AsClTi, two-dimensional crystal by HSE06 (remark: doubtful) → E_vac − E_CBM 4.00 eV
CoSiTi (P-62m), (10-10) facet, film thickness 20.9 Å by r²SCAN → density of states within about 0.2 eV of the Fermi energy 0.797 states/eV per atom